Simulation summary

1. Sn diffusion along the coincidence interface of Cu(111) with β-Si3N4(0001), matched at 9:1 surface cells, rotated by 0°, Si3N4 strained by -0.3% and -0.3%: RPBE (remark: the same calculation in r2SCAN missed its lab check; an idealized interface) activation energy including any defect formation (along [-101]) 1.50 eV, activation energy including any defect formation (along [1-21]) 1.50 eV
2. diffusive transport of niobium along the Σ3[11̄0](112) symmetric tilt GB in molybdenum (bcc): PBEsol (remark: the same calculation in r2SCAN missed its lab check) activation energy including any defect formation (along [1-10]) 3.97 eV, activation energy including any defect formation (along [11-1]) 3.83 eV, activation energy in the easiest direction minus the bulk's -0.42 eV, activation energy in the easiest direction minus the bulk's, plus the segregation energy -0.37 eV
3. indium diffusion in bulk face-centered cubic iridium: r2SCAN (remark: this method missed its lab check) activation energy including any defect formation 3.94 eV
4. F diffusion along the coincidence interface of Mo(110) with Si-terminated 3C-SiC(111), 6:5 coincidence cell, rotation angle 19.5°, SiC strained by 2.3% and 0.2%: r2SCAN (remark: this method missed its lab check; an idealized interface) activation energy including any defect formation (along [-111]) 1.44 eV, activation energy including any defect formation (along [1-12]) 1.78 eV, activation energy in the easiest direction minus the bulk's 0.87 eV, activation energy in the easiest direction minus the bulk's, plus the segregation energy -1.88 eV
5. Nb diffusion in bulk Ru: PBEsol (remark: the same calculation in r2SCAN missed its lab check) activation energy including any defect formation 5.34 eV
6. O diffusion along the coincidence interface of Mo(110) with TiN(001), matched at 12:10 surface cells, rotated by 26.2°, TiN strained by -1.9% and -4.1%: r2SCAN (remark: this method missed its lab check; an idealized interface) activation energy including any defect formation (along [-111]) 1.27 eV, activation energy including any defect formation (along [1-12]) 1.27 eV
7. P diffusion along the coincidence interface of Ir(111) with N-terminated TiN(111), matched at 16:13 surface cells, rotated by 13.9°, TiN strained by 0.8% and 0.8%: r2SCAN (remark: this method missed its lab check; an idealized interface) activation energy including any defect formation (along [-101]) 1.49 eV, activation energy including any defect formation (along [1-21]) 1.49 eV, activation energy in the easiest direction minus the bulk's -0.64 eV, activation energy in the easiest direction minus the bulk's, plus the segregation energy -3.29 eV
8. GB diffusion of Mn in the Σ5 (210)[001] symmetric tilt GB of fcc Rh: RPBE (remark: the same calculation in r2SCAN missed its lab check) activation energy including any defect formation (along [001]) 1.63 eV, activation energy including any defect formation (along [1-20]) 1.92 eV, activation energy in the easiest direction minus the bulk's -1.70 eV, activation energy in the easiest direction minus the bulk's, plus the segregation energy -1.79 eV
9. Mg diffusion along the Σ11 [11̄0] symmetric tilt boundary with a (113) boundary plane in fcc Cu: RPBE (remark: the same calculation in r2SCAN missed its lab check) activation energy including any defect formation (along [1-10]) 1.17 eV, activation energy including any defect formation (along [33-2]) 1.47 eV, activation energy in the easiest direction minus the bulk's -0.37 eV, activation energy in the easiest direction minus the bulk's, plus the segregation energy -0.58 eV
10. Au self-diffusion along the Σ5 (001) twist grain boundary in fcc Au: PBEsol (remark: the same calculation in r2SCAN missed its lab check) activation energy including any defect formation (along [310]) 0.59 eV, activation energy including any defect formation (along [-130]) 0.55 eV
11. Al diffusion along the coherent interface of Cu(111) with two sheets of h-BN, 1:1 coincidence cell, rotation angle 0°, BN strained by 0.7% and 0.7%: RPBE+D4 (remark: the same calculation in r2SCAN missed its lab check; an idealized interface) activation energy including any defect formation (along [-101]) 1.95 eV, activation energy including any defect formation (along [1-21]) 1.95 eV, activation energy in the easiest direction minus the bulk's -0.49 eV, activation energy in the easiest direction minus the bulk's, plus the segregation energy -0.59 eV
12. H diffusion along a Σ9 symmetric tilt grain boundary in bcc W with (114) boundary plane and [11̄0] tilt axis: RPBE (remark: the same calculation in r2SCAN missed its lab check) activation energy including any defect formation (along [1-10]) 0.23 eV, activation energy including any defect formation (along [22-1]) 1.07 eV, activation energy in the easiest direction minus the bulk's 0.03 eV, activation energy in the easiest direction minus the bulk's, plus the segregation energy -0.99 eV